tetragonal Ga₂SnBi₂ in I4/mmm
functional: LDA
electronic DOS in a window of about ±0.4 eV centered on the Fermi energy: 0.532 states/eV per atom

hexagonal PtCu₃ in P6₃/mmc, (0001) surface plane, 6.3 Å film
functional: PBEsol
electronic DOS in a window of about ±0.2 eV centered on the Fermi energy: 0.426 states/eV per atom

La3RhPt2In3 in P31m, neutral In interstitial, 27-atom cell, from the pure elements
functional: SOGGA
remark: doubtful: it includes the strain energy of another functional's geometry
E_f: 1.56 eV

orthorhombic Si₄CGe₃ in Pmm2
functional: SCAN
electronic DOS in a window of about ±0.4 eV centered on the Fermi energy: 0.066 states/eV per atom

tetragonal Ti₂MoGa₂ in P4/mbm, (101) surface plane, 12.1 Å film
functional: HSE06
computed energy gap: 0.00 eV

Cd3SSeTe in P63mc, (10-10) surface, 3.8 Å film
functional: mBEEF
computed energy gap: 1.80 eV

orthorhombic YSc₂N₃ in Cmcm, (100) surface plane, 17.1 Å film
functional: r²SCAN+D3(BJ)
surface formation energy: 1.90 J m-2

rhombohedral AgCuZn₂ in R3̄m, (112̄0) surface plane, 5.5 Å film
functional: PBEsol
remark: doubtful
electronic DOS in a window of about ±0.2 eV centered on the Fermi energy: 0.321 states/eV per atom